Simulation summary

Calculations on Cd3Hg2STe4 (Imm2) with GGA-PBEsol yield a bulk modulus B of 45 GPa. Calculations on BaMgB2O5 (C2) with SevenNet-0 (machine-learned potential) yield a V/N of 13.7 Å^3/atom. With r²SCAN, we obtain for AlB4N3P2 (Cm) a wavenumber of the lowest-lying optical phonon at the Brillouin zone centre (negative if imaginary) of 200.4 1/cm. With GGA-PBEsol, we obtain for LaEuPo2 (P4/mmm) a wavenumber of the lowest-lying optical phonon at the Brillouin zone centre (negative if imaginary) of 37.20 1/cm. With PET-OMat-S (machine-learned potential), we obtain for Mo2Si3C5 (R3m) (ε_biax = +2% in the (0001) plane, all other strains zero) a wavenumber of the lowest-lying optical phonon at the Brillouin zone centre (negative if imaginary) of 56.01 1/cm. With DFT-LDA, we obtain for Ba3P2O2Se6 (P-3m1) a calculated direct band gap of 0.628 eV. With r²SCAN, we obtain for Hf2ZrS6 (Cm) (-1% axial strain in the [100] direction) a wavenumber of the lowest-lying optical phonon at the Brillouin zone centre (negative if imaginary) of 58.95 1/cm, a mean high-frequency relative permittivity of 8.662 and a polarization-averaged long-wavelength refractive index of 2.943. Calculations on Ru2Ga3 (I4/mmm) (-0.75% uniaxial strain along [100]) with HISS yield a V/N of 13.5 Å^3/atom. Calculations on Sc2AgP2O (C2/m) with AM05 yield a density of states within about 0.4 eV of the Fermi energy of 0.115 states/eV per atom. Calculations on Mg3CuZn2 (P4/mmm) with vdW-DF3-opt2 (remark: doubtful: it includes the strain energy of another functional's geometry) yield a formation energy from the elements of -0.09 eV/atom. Calculations on SnCGeSi5 (Pmm2) with HSE yield an empirically predicted hardness H_V of 9.698 GPa, a longitudinal wave velocity of the polycrystalline aggregate of 6.924 km s⁻¹, a v_t (polycrystal) of 4.137 km s⁻¹ and a Debye temperature derived from elastic moduli of 510.7 K. Calculations on CaMnSi2O6 (R-3) (-1% axial strain in the [11-20] direction) with HSE yield a ⟨ε_⊥⟩ of 0.370 %.